Computed values

## Mg2ZnO3, (001) film, about 13 Å thick ({100} on the underlying cubic axes), with Cu for the outermost Zn
GGA-PBEsol results
⟨dNN⟩: 2.103 Å
separation of the outermost nuclei along the surface normal: 10.60 Å
nearest-neighbor distance between a substituted site and the rest of the film: 2.117 Å

## HgGeSe (#156), (112̄0) surface, thickness t = 3.9 Å
MS0 results
calculated smallest valence-to-conduction band gap at the same k-point: 1.408 eV

## Mg₄NiZn (#69), Sn(Zn) center, site fraction 1/4
PET-OMAD-S (machine-learned potential) results
substitution energy: -0.27 eV

## CrGaS3 (Cmc21)
HSE results
total magnetic moment per atom: 0.60 Bohr magnetons per atom